When NiV2 [Fm-3m] is calculated with SevenNet-l3i5 (machine-learned potential), the softest optical mode frequency at q = 0 (negative if unstable) is 102.3 1/cm.
We ran DFT (PBEsol) on ordered In0.5Al0.5P0.5As0.5 [R3m] and found that its softest optical mode frequency at q = 0 (negative if unstable) is 66.12 1/cm.
We ran MACE-MPA-0 (machine-learned potential) on Bi2 Ga1 Tl1 [P-4m2] (remark: doubtful) and found that its softest optical mode frequency at q = 0 (negative if unstable) is -28.88 1/cm.
When hcp elemental tantalum [P63/mmc] is calculated with SevenNet-0 (machine-learned potential), the softest optical mode frequency at q = 0 (negative if unstable) is 43.50 1/cm.
We ran optB88-vdW on ReSSe [P-3m1] and found that its softest optical mode frequency at q = 0 (negative if unstable) is 26.79 1/cm.
We ran MACE-MPA-0 (machine-learned potential) on In2GaAlSb4 [P-42m] and found that its softest optical mode frequency at q = 0 (negative if unstable) is 43.26 1/cm.
When TiSi (titanium monosilicide) [Cmmm] is calculated with DFT (PBEsol), the softest optical mode frequency at q = 0 (negative if unstable) is 145.6 1/cm.
We ran DFT (PBEsol) on an atomically thin sheet of Pb1 Sb2 Te4 and found that its softest optical mode frequency at q = 0 (negative if unstable) is 32.24 1/cm.
We ran DFT-LDA on Mg3ZnO4 [Pm-3m] (at 15 GPa) and found that its softest optical mode frequency at q = 0 (negative if unstable) is 198.5 1/cm and its average high-frequency dielectric constant is 3.589.
When Hf2ZrTiO8 [C222] (+0.5% biaxial strain in the (001) plane) is calculated with DFT (PBEsol), the softest optical mode frequency at q = 0 (negative if unstable) is 96.85 1/cm.
We ran DFT (PBE) on ZnSiN2 [R3m] (on the lattice of ZnGeN2) and found that its softest optical mode frequency at q = 0 (negative if unstable) is 168.2 1/cm.
When Ge2SeTe [P4/mmm] (at 2 GPa) is calculated with PET-MAD-S 1.6 (machine-learned potential), the softest optical mode frequency at q = 0 (negative if unstable) is -122.0 1/cm.
We ran PBE+D3(BJ) on SrSnTe3 [P63/mmc] and found that its softest optical mode frequency at q = 0 (negative if unstable) is -59.53 1/cm.
We ran DFT (PBE) on ordered Hf0.5Zr0.5SiS4 [I-4m2] and found that its softest optical mode frequency at q = 0 (negative if unstable) is -59.11 1/cm.
When Br6 Ca1 Pd1 [R-3] is calculated with DFT (PBE), the softest optical mode frequency at q = 0 (negative if unstable) is 52.18 1/cm.
When As1 Be1 Li1 [P4/nmm] (uniaxial strain ε = -1% along [100]) is calculated with PET-OMat-S (machine-learned potential), the softest optical mode frequency at q = 0 (negative if unstable) is 119.8 1/cm.